Fe1 Na1 O2 in #166, spins ferromagnetic / PBEsol (remark: doubtful: the run may have ended in a false, metastable or unconverged electronic or spin state) / magnetic moment 0.00 μB per atom
Cd1 O2 Pb1 in #99 / GLLB-SC / electron effective mass 0.54 m0
Hf1 O6 Sn1 Sr2 in #83 / PBE (remark: doubtful: it includes the strain energy of another functional's geometry) / enthalpy of formation -2.75 eV atom⁻¹
Hf1 Se4 Zr1 in #166 / PBE / crystallographic density D_x 7.269 g/cm^3 / mean nearest-neighbour distance 2.685 Å / length of lattice vector a 5.011 Å / unit cell dimension c 18.46 Å / Se-site bond length averaged over the 4 nearest neighbours 2.861 Å
In1 O3 Sc1 in #156, -1.2% biaxial strain in the (11-20) plane / r2SCAN / electron effective mass 0.38 m0
Fe1 W1 in #65, -2% uniaxial strain along [001] / PBEsol / density of states within about 0.4 eV of the Fermi energy 0.886 states/eV per atom / maximum spin magnetic moment on a single atom 1.808 μB / E_strain 4.269 meV atom⁻¹ / σ (uniaxial, tension positive) -4.910 GPa
La1 O6 Y3 in #146 / r2SCAN / reciprocal of the direction-averaged inverse hole effective mass 1.808 m0
Ag2 Au1 Bi2 in #64 / PBEsol / density of states within about 0.2 eV of the Fermi energy 0.417 states/eV per atom
Pb4Sn2Bi2O13 in Imm2 / SevenNet-l3i5 (machine-learned potential) (remark: without LO-TO splitting) / ω_max(Γ) 668 1/cm
Bi1 F2 N2 Sb1, nanosheet, on the lattice of BiAsN2F2 / PBE+D3 / E_vac − E_CBM 4.64 eV
Bi1 Na1 Te2 in #123 / PBE (remark: doubtful) / density of states within about 0.2 eV of the Fermi energy 0.261 states/eV per atom
Cd3 Se2 Te2 Zn1 in #6, -0.75% biaxial strain in the (001) plane / HSE06 / calculated E_g 1.38 eV
rhombohedral perovskite BiAlO3, -2.25% biaxial strain in the (0001) plane, other dimensions held / PBEsol / reciprocal of the direction-averaged inverse hole effective mass 1.461 m0 / E_strain 16.66 meV atom⁻¹ / mean biaxial stress (tension positive) -10.82 GPa
Al1 Fe2 O6 Sb1 in #146 / PET-OMat-S (machine-learned potential) / K_0 172 GPa
Ni in Fm-3m / PBEsol / density of states within about 0.2 eV of the Fermi energy 1.620 states/eV per atom / Fermi-surface average of v_F 2.961 10⁵ m/s / spin polarisation near the Fermi level -79.58 % / shear modulus (VRH average) 111.3 GPa / E_VRH 287.5 GPa / elastic constant C11 323.0 GPa [observed: shear modulus = 77 GPa (annealed), Young's modulus = 214 GPa (cold drawn), C11 = 250 GPa (rounded values)]
Hf3 N4 Zr1 in #44, -1% uniaxial strain along [010] / r2SCAN / atomic volume 11.6 A^3/atom